Simulation summary

At the r2SCAN level, Mn on Si's site in 4H-SiC (P63mc) (on the 2a site with 4 C neighbours at a mean 1.88 Å) shows a unpaired electrons (charge +1) of 2, a unpaired electrons (charge 0) of 3, a unpaired electrons (charge -1) of 4, a unpaired electrons (charge -2) of 5, a local moment on the Mn atom (charge +1, in its PAW sphere) of 2.24 μB and a local moment on the Mn atom (charge 0, in its PAW sphere) of 2.90 μB.